{"compound": "AlPd2Sc", "space_group": "P6_3/mmc", "method": "r2SCAN meta-GGA", "states at the Fermi level [per eV per atom]": 0.68}
{"compound": "C7H2Ag2O6", "space_group": "C2/c", "method": "r²SCAN+rVV10", "bulk modulus [GPa]": 44}